## (110)-oriented SnSr2O4 surface (space group Cmce, no. 64), 5.2 Å slab
r2SCAN+D3(BJ) results
surface energy: 1.38 J/m2

## (110)-oriented Pd2ZrSr surface (space group P4/mmm, no. 123), 9.6 Å slab
LDA results
remark: doubtful: it includes the strain energy of another functional's geometry
surface energy: 1.18 J/m2